DFT results

## Ba2F2ClI (space group No. 99)
PBEsol results
lattice constant a: 4.406 Å
lattice constant c: 8.087 Å
density: 5.025 g/cm³
mean distance to the nearest neighbour: 2.868 Å
shortest distance from I to its first shell of neighbours: 3.534 Å
longest distance from I to its first shell of neighbours: 4.544 Å